Calculated properties

crystal; theory; remark; activation energy from the adsorbed reactant [eV]; apparent activation energy relative to the gas-phase reactant [eV]
cyclo[CH2CH2CH2CHCH]* → cyclo[CH2CH2CHCHCH]* + H* on Ru(0001); rev-vdW-DF2; this method missed its lab check; 0.23; -1.31